First-principles data

* wurtzite GaN (space group P6_3mc), Re substituting for Ga, charge +1, spin 1/2, about Cs symmetry, nucleus: Ga with 4 N at 1.92 to 2.00 Å, 3.1 Å from the atom with the most spin, mean of 4 alike: HSE06 (remark: the isotropic part lacks core polarization) ⁶⁹Ga A-tensor eigenvalue of least magnitude 76.3 MHz, intermediate-magnitude principal value of the ⁶⁹Ga hyperfine tensor 76.8 MHz, ⁶⁹Ga principal hyperfine coupling constant (largest in magnitude) 92.5 MHz